1. Al in place of Hf paired with a vacancy of O at the 180° domain wall on (100) in polar orthorhombic (Pca21) Hf0.5Zr0.5O2, with the tetragonal pattern kept and the polar layers in register, cations ordered in planes that alternate along c, charge +1, defect at (0, 0, 0) and (0.25, -0.25, -0.25) of the non-polar parent's cell, 3-fold O site, one defect per 51 Å² of wall: PBEsol on r2SCAN+rVV10 geometries (remark: not checked against measurements; uncorrected for its images' field, which can attract the wall) magnitude of the energy change of the defect from one domain to the other 0.377 eV
2. La_Hf–V_O pair at the 180° (100) DW in polar o-phase Hf0.5Zr0.5O2 (Pca2_1), DW with tetragonal motif retained and polar layers lined up, [001] layered cation order, net defect charge +1 e, frac. coords (0, 0, 0) and (0.25, -0.25, -0.25) in the nonpolar parent, O site (CN 3), 51 Å² of DW per defect: r2SCAN on r2SCAN+rVV10 geometries (remark: not checked against measurements; uncorrected for its images' field, which can attract the wall) magnitude of the energy change of the defect from one domain to the other 0.773 eV
3. lanthanum substituted on the zirconium site at the 180° domain wall on (010) in ferroelectric Pca2_1 ZrO2, wall without tetragonal-mode reversal or polar-layer shift, one q = -1 defect per 54 Å² of wall, located at (0, 0, 0) in the non-polar parent cell: LDA on r2SCAN+rVV10 geometries (remark: not checked against measurements; uncorrected for its images' field, which can attract the wall) magnitude of the energy change of the defect from one domain to the other 0.001 eV
4. La_Hf–V_O pair at the 180° (010) DW in polar o-phase HfO2 (Pca2_1), unreversed tetragonal mode, in-register polar layers, q = +1, pair at nonpolar parent positions (0, 0, 0) and (-0.25, -0.25, 0.25), O site (CN = 3), A_DW = 53 Å² per pair: r2SCAN on r2SCAN+rVV10 geometries (remark: not checked against measurements; the defect's form is only metastable; uncorrected for its images' field, which can attract the wall) magnitude of the energy change of the defect from one domain to the other 0.457 eV
5. Al in place of Hf paired with a vacancy of O at the 180° domain wall on (100) in polar orthorhombic (Pca21) HfO2, with the tetragonal pattern kept and the polar layers in register, charge +1, defect at (0, 0, 0) and (0.25, -0.25, -0.25) of the non-polar parent's cell, 3-fold O site, one defect per 51 Å² of wall: r2SCAN+rVV10 (remark: not checked against measurements; uncorrected for its images' field, which can attract the wall) magnitude of the energy change of the defect from one domain to the other 0.416 eV
6. interstitial O at the 180° domain wall on (010) in polar orthorhombic (Pca21) HfO2, Pbca-like wall, tetragonal mode reversed, polar layers in registry, charge state -2, defect at (0, 0, 0.5) in the nonpolar parent cell, one defect per 53 Å² of wall: r2SCAN on r2SCAN+rVV10 geometries (remark: not checked against measurements; the defect partly reverses its neighbours; the defect changes its form as the wall passes; uncorrected for its images' field, which can attract the wall) magnitude of the energy change of the defect from one domain to the other 0.000 eV
7. Y_Hf–V_O pair at the 180° (010) DW in polar o-phase Hf0.5Zr0.5O2 (Pca2_1), with the tetragonal pattern reversed and the polar layers in register, which is locally Pbca, cations ordered in planes that alternate along c, charge +1, defect at (0, 0, 0) and (0.25, -0.25, -0.25) of the non-polar parent's cell, 3-fold O site, one defect per 53 Å² of wall: HSE06 on r2SCAN+rVV10 geometries (remark: not checked against measurements; the defect partly reverses its neighbours; the defect changes its form as the wall passes; the defect's form is only metastable; uncorrected for its images' field, which can attract the wall) magnitude of the energy change of the defect from one domain to the other 0.118 eV
8. Y_Zr–V_O pair at the 180° (100) DW in polar o-phase ZrO2 (Pca2_1), unreversed tetragonal mode, in-register polar layers, q = +1, pair at nonpolar parent positions (0, 0, 0) and (0.25, -0.25, 0.25), O site (CN = 3), A_DW = 51 Å² per pair: r2SCAN+rVV10 (remark: not checked against measurements; the defect changes its form as the wall passes; uncorrected for its images' field, which can attract the wall) magnitude of the energy change of the defect from one domain to the other 0.096 eV
9. interstitial O at the 180° domain wall on (010) in polar orthorhombic (Pca21) Hf0.5Zr0.5O2, opposite sign of tetragonal distortion in the two domains, no polar-layer offset, local Pbca structure, cations layered along [001], defect of charge -2 at fractional coordinates (0, 0, 0.5) of the paraelectric parent, wall area 53 Å² per defect: r2SCAN on r2SCAN+rVV10 geometries (remark: not checked against measurements; the defect partly reverses its neighbours; the defect changes its form as the wall passes; uncorrected for its images' field, which can attract the wall) magnitude of the energy change of the defect from one domain to the other 0.000 eV
10. Y_Hf–V_O pair at the 180° (010) DW in polar o-phase HfO2 (Pca2_1), Pbca-like wall with tetragonal mode reversed and polar layers in registry, q = +1, defect pair at (0, 0, 0) and (0.25, -0.25, -0.25) in the nonpolar parent cell, 3-fold coordinated O site, one pair per 53 Å² of wall: r2SCAN+rVV10 (remark: not checked against measurements; the defect partly reverses its neighbours; the defect changes its form as the wall passes; uncorrected for its images' field, which can attract the wall) magnitude of the energy change of the defect from one domain to the other 0.108 eV
11. hydrogen substituted on the oxygen site at the 180° domain wall on (100) in ferroelectric Pca2_1 HfO2, with the tetragonal pattern reversed and the polar layers in register, charge +1, defect at (0.25, 0.75, 0.25) of the non-polar parent's cell, 3-fold O site, one defect per 51 Å² of wall: LDA on r2SCAN+rVV10 geometries (remark: not checked against measurements; uncorrected for its images' field, which can attract the wall) magnitude of the energy change of the defect from one domain to the other 0.000 eV
12. N substituting for O at a (011)-oriented head-to-tail 90° domain wall in ferroelectric orthorhombic HfO2 (Pca21), a twin that exchanges b and c, by the operation (a,c,b), charge -1, defect at (0.25, 0.75, 0.25) of the non-polar parent's cell, O site 3-fold in one domain and 4-fold in the other, one defect per 74 Å² of wall: HSE06 on r2SCAN+rVV10 geometries (remark: not checked against measurements; the periodic cell distorts the wall's potential step; uncorrected for its images' field, which can attract the wall) magnitude of the energy change of the defect from one domain to the other 0.384 eV